Compound & Space group & System & Theory & Remark & Result & lab value \\
\hline
Ge$_4$SSe$_2$Te & - & free-standing 2D crystal & revTPSS & doubtful & conduction band minimum below the vacuum level 3.3 eV & - \\
(010)-oriented Al$_{2}$Ga$_{2}$InAs$_{5}$ surface & Cm & 6.2 Å film & DFT-PBE & - & surface formation energy 0.6 J/m2 & - \\
2H-SiC & P63mc & - & PBE0 & - & computed largest spacing between adjacent energy levels near the Fermi level 3.923 eV; computed electronic gap between occupied and empty levels 3.923 eV & band gap 3.3 eV (2H, indirect) \\
AlN & - & (110) film, about 9 Å thick & PBE+D3 & - & VBM depth below vacuum 4.6 eV & - \\